- clean (0001) facet of α-phase Al<sub>2</sub>O<sub>3</sub>, ordered monolayer of the sulfonic acid C6H6O3S (R-SO3H → RSO3* + H*, R = phenyl, H* on a surface anion): r2SCAN+rVV10 on rev-vdW-DF2 geometries (remark: not checked against measurements; a small difference, which magnifies errors) reaction energy per added molecule (on going from 2.56 to 3.41 per nm², negative if favourable) -2.5 eV
- clean (0001) surface of ruthenium, inhibitor layer of hexafluoroacetylacetone (enol) (bound by Hhfac → C5HO2F6* + ½ H2), 1.57 nm² surface unit cell: RPBE//r2SCAN+rVV10 (remark: r2SCAN+rVV10 missed its lab check on layers' densities and losses) reaction energy per added molecule (from 0 to 0.6 per nm²) 0.12 eV, reaction energy per added molecule (from 0.6 to 1.3 per nm²) 0.26 eV, reaction energy per added molecule (from 1.3 to 1.9 per nm²) 0.87 eV, reaction energy per added molecule (from 1.9 to 2.5 per nm²) 1.48 eV, reaction energy per added molecule (from 2.5 to 3.2 per nm²) 2.77 eV
- bare Cu(100), ordered monolayer of the carboxylic acid C5H10O2 (R-COOH → RCOO* + ½ H2, R = butyl): optB88-vdW on rev-vdW-DF2 geometries (remark: not checked against measurements; a small difference, which magnifies errors) reaction energy per added molecule (on going from 3.94 to 4.51 per nm², negative if favourable) -1.5 eV, reaction energy per added molecule (on going from 4.51 to 5.26 per nm², negative if favourable) -1.6 eV
- clean (110) surface of tungsten, inhibitor layer of 2,2,6,6-tetramethyl-3,5-heptanedione (enol) (bound by Hthd → C11H19O2* + ½ H2), 1.48 nm² surface unit cell: rev-vdW-DF2//r2SCAN+rVV10 (remark: r2SCAN+rVV10 missed its lab check on layers' densities and losses; this form may be reached only by further steps) reaction energy per added molecule (from 0 to 0.7 per nm²) -3.20 eV, reaction energy per added molecule (from 0.7 to 1.3 per nm²) -3.24 eV, reaction energy per added molecule (from 1.3 to 2 per nm²) -0.32 eV
- clean (-111) surface of monoclinic ZrO<sub>2</sub>, ordered monolayer of the carboxylic acid C3H6O2 (R-COOH → RCOO* + H*, R = ethyl, H* on a surface anion): optB88-vdW on rev-vdW-DF2 geometries (remark: not checked against measurements; a small difference, which magnifies errors) reaction energy per added molecule (on going from 2.25 to 4.51 per nm², negative if favourable) -1.7 eV
- pristine (110) facet of Mo, ordered monolayer of the phosphonic acid C10H6F17O3P (R-PO(OH)2 → RPO3H* + ½ H2, R = 1H,1H,2H,2H-perfluorodecyl): optB88-vdW on rev-vdW-DF2 geometries (remark: not checked against measurements; a small difference, which magnifies errors) reaction energy per added molecule (on going from 2.38 to 2.86 per nm², negative if favourable) -4.5 eV, reaction energy per added molecule (on going from 2.86 to 3.58 per nm², negative if favourable) -4.2 eV
- clean amorphous HfO<sub>2</sub>, inhibitor layer of (dimethylamino)trimethylsilane (bound by SiMe3(NMe2) → SiC3H9* + C2H6N*), 1.19 nm² surface unit cell: optB88-vdW//r2SCAN+rVV10 (remark: r2SCAN+rVV10 missed its lab check on layers' densities and losses; one more molecule would fit; one patch of a glass that a learned potential made; sensitive to the site) reaction energy per added molecule (from 0 to 0.8 per nm²) -2.05 eV, reaction energy per added molecule (from 0.8 to 1.7 per nm²) -1.30 eV
- amorphous SiO<sub>2</sub> film surface with an areal OH density of 4.1/nm², inhibitor layer of butyltrihydroxysilane (bound by Si(nBu)(OH)3 + H* → SiC4H11O2* + H2O), 1.45 nm² surface unit cell: ωB97M-V//r2SCAN+rVV10 (remark: r2SCAN+rVV10 missed its lab check on layers' densities and losses; one patch of a glass that a learned potential made; the slab has a lower form) reaction energy per added molecule (from 0 to 0.7 per nm²) -1.03 eV, reaction energy per added molecule (from 0.7 to 1.4 per nm²) -0.83 eV, reaction energy per added molecule (from 1.4 to 2.1 per nm²) -0.87 eV, reaction energy per added molecule (from 2.1 to 2.8 per nm²) -0.83 eV, reaction energy per added molecule (from 2.8 to 3.4 per nm²) -0.48 eV
- pristine anatase TiO<sub>2</sub>(101), ordered monolayer of the sulfonic acid C8H18O3S (R-SO3H → RSO3* + H*, R = octyl, H* on a surface anion): r2SCAN+rVV10 on rev-vdW-DF2 geometries (remark: not checked against measurements; a small difference, which magnifies errors) reaction energy per added molecule (on going from 2.58 to 3.45 per nm², negative if favourable) -2.2 eV, reaction energy per added molecule (on going from 3.45 to 5.17 per nm², negative if favourable) -1.5 eV
- pristine (100) surface of TiN, inhibitor layer of pentanenitrile (bound by BuCN → C5H8N* + ½ H2), 1.78 nm² surface unit cell: rev-vdW-DF2//r2SCAN+rVV10 (remark: r2SCAN+rVV10 missed its lab check on layers' densities and losses) reaction energy per added molecule (from 0 to 0.6 per nm²) -0.95 eV, reaction energy per added molecule (from 0.6 to 1.1 per nm²) -1.02 eV, reaction energy per added molecule (from 1.1 to 1.7 per nm²) -1.00 eV, reaction energy per added molecule (from 1.7 to 2.2 per nm²) -1.13 eV, reaction energy per added molecule (from 2.2 to 2.8 per nm²) -0.95 eV, reaction energy per added molecule (from 2.8 to 3.4 per nm²) -0.28 eV
- pristine (110) facet of Ta, ordered monolayer of the phosphonic acid C8H19O3P (R-PO(OH)2 → RPO3H* + ½ H2, R = octyl): rev-vdW-DF2 (remark: not checked against measurements; a small difference, which magnifies errors) reaction energy per added molecule (on going from 3.72 to 4.35 per nm², negative if favourable) -4.4 eV, reaction energy per added molecule (on going from 4.35 to 5.21 per nm², negative if favourable) -2.3 eV
- pristine (111) face of Cu<sub>2</sub>O, ordered monolayer of the phosphonic acid C6H2F5O3P (R-PO(OH)2 → RPO3H* + H*, R = pentafluorophenyl, H* on a surface anion): BEEF-vdW on rev-vdW-DF2 geometries (remark: not checked against measurements; a non-stoichiometric surface may be more stable; a small difference, which magnifies errors; at one density or more, includes a rearrangement of the surface; at one density or more, a proton has passed between the heads, so the equation gives their average form) reaction energy per added molecule (on going from 2.15 to 3.23 per nm², negative if favourable) -2.9 eV
- amorphous Si3N4 with 4.3 NH2 and 4.3 NH per nm², inhibitor layer of chlorotrimethylsilane (bound by SiMe3Cl + H* → SiC3H9* + HCl), 1.16 nm² cell: HSE06-D3(BJ)//r2SCAN+rVV10 (remark: r2SCAN+rVV10 missed its lab check on layers' densities and losses; one patch of a glass that a learned potential made; the full layer is unfavourable at 200 °C and 100 Pa; the slab has a lower form; this layer may not form) reaction energy per added molecule (from 1.7 to 2.6 per nm²) 0.43 eV, reaction energy per added molecule (from 2.6 to 3.4 per nm²) 0.99 eV